SevenNet-0 (machine-learned potential) predicts that calcium oxide (CaO) (space group P42/mnm, No. 136) has a lowest optical phonon at the zone centre (negative if imaginary) of 72.10 cm⁻¹. GGA-PBEsol gives Al4P3As (space group R-3m) a lowest optical phonon at the zone centre (negative if imaginary) of 89.85 cm⁻¹. GGA-PBEsol gives Ge9C (space group R3m, No. 160) (same cell size and shape as Si9C) a lowest optical phonon at the zone centre (negative if imaginary) of 34.71 cm⁻¹. MACE-MPA-0 (machine-learned potential) predicts that Ta2HfVN4 (space group P4mm) has a lowest optical phonon at the zone centre (negative if imaginary) of 71.24 cm⁻¹.